Calculated properties

[TM] Hf₂N₂Se(100) surface (Immm, orthorhombic), 12.4 Å film: E_vac − E_CBM = 3.24 eV
[LDA] BCuO₂(110) surface (I4̄2d, tetragonal), 15.2 Å film: E_vac − E_CBM = 4.06 eV
[PBEsol] PbTe₂Zn (P3m1, trigonal), sheet, 1 layer (remark: doubtful): E_vac − E_CBM = 4.34 eV
[r²SCAN] CaO₆V₂(001) surface (C2/c, monoclinic), 5.6 Å film: E_vac − E_CBM = 5.52 eV
[TASK] CsLaSTe(112̄0) surface (R3m, rhombohedral), 11.2 Å film: E_vac − E_CBM = 1.10 eV
[PBEsol] BaSSe₂(100) surface (P4̄2₁m, tetragonal), 14.1 Å film: E_vac − E_CBM = 4.06 eV
[HISS] ordered In₀.₄Al₀.₆Sb(100) surface (I4̄m2, tetragonal), 6.7 Å film: E_vac − E_CBM = 4.63 eV
[HSE06] N₃NbSr₂(001) surface (C2/c, monoclinic), 6.2 Å film: E_vac − E_CBM = 1.92 eV